crystal, space group, functional, wavenumber of the lowest-lying optical phonon at the Brillouin zone centre (negative if imaginary) [cm⁻¹]
N5NbZr4, "R-3m, no. 166", SevenNet-l3i5 (machine-learned potential), 86.60